With DFT-r2SCAN, we obtain for Zr3Be3Si2B in P-62m, hexagonal a resistivity at 300 K of a square wire 8 nm wide in r2SCAN of 28.5 μΩ cm.
Calculations on Ti3N2H2 in R-3m, rhombohedral with DFT-r2SCAN yield a resistivity at 300 K of a square wire 8 nm wide in r2SCAN of 29.2 μΩ cm.
Calculations on MgAg2Zn in P4/mmm, tetragonal with DFT-r2SCAN yield a resistivity at 300 K of a square wire 8 nm wide in r2SCAN of 13.4 μΩ cm.
With DFT-r2SCAN, we obtain for YAl2C2 in P-3m1, trigonal a resistivity at 300 K of a square wire 8 nm wide in r2SCAN of 20.8 μΩ cm.
With DFT-r2SCAN, we obtain for CsCl-type LuZn a resistivity at 300 K of a square wire 8 nm wide in r2SCAN of 30.8 μΩ cm.
With DFT-r2SCAN, we obtain for ThAg2 in P6/mmm, hexagonal a resistivity at 300 K of a square wire 8 nm wide in r2SCAN of 27.7 μΩ cm.
With DFT-r2SCAN, we obtain for LiPd2Cu in P4/mmm, tetragonal a resistivity at 300 K of a square wire 8 nm wide in r2SCAN of 19.0 μΩ cm.
Calculations on MgHf in P4/nmm, tetragonal with DFT-r2SCAN yield a resistivity at 300 K of a square wire 8 nm wide in r2SCAN of 30.3 μΩ cm.
Calculations on β′-CuZn with DFT-r2SCAN yield a resistivity at 300 K of a square wire 8 nm wide in r2SCAN of 11.3 μΩ cm.
With DFT-r2SCAN, we obtain for ZrNi2Zn in P63/mmc a resistivity at 300 K of a square wire 8 nm wide in r2SCAN of 32.0 μΩ cm.
With DFT-r2SCAN, we obtain for LiNiSn in P63/mmc, hexagonal a resistivity at 300 K of a square wire 8 nm wide in r2SCAN of 20.9 μΩ cm.
With DFT-r2SCAN, we obtain for La2ThIn in P4/mmm, tetragonal a resistivity at 300 K of a square wire 8 nm wide in r2SCAN of 135.0 μΩ cm.
Calculations on BaPtSb in P-6m2, hexagonal with DFT-r2SCAN yield a resistivity at 300 K of a square wire 8 nm wide in r2SCAN of 41.2 μΩ cm.
Calculations on Mg2Rh in I4/mmm, tetragonal with DFT-r2SCAN yield a resistivity at 300 K of a square wire 8 nm wide in r2SCAN of 17.5 μΩ cm.
Calculations on YBeAl3 in I4mm, tetragonal with DFT-r2SCAN yield a resistivity at 300 K of a square wire 8 nm wide in r2SCAN of 54.1 μΩ cm.
Calculations on SrCuGe3 in I4mm, tetragonal with DFT-r2SCAN yield a resistivity at 300 K of a square wire 8 nm wide in r2SCAN of 24.3 μΩ cm.